DFT results

Ba2SbTe [I4_1/amd], treated as non-magnetic | DFT (r2SCAN) | volume per atom 46.8 Å³ per atom
Ca2NiGe6 [C2/m] | DFT (r2SCAN) | volume per atom 19.7 Å³ per atom
Sn2SeS [Pmn21] | r2SCAN+rVV10 | volume per atom 25.9 Å³ per atom
TaBe2 [P6/mmm] | DFT (r2SCAN) | incompressibility 179 GPa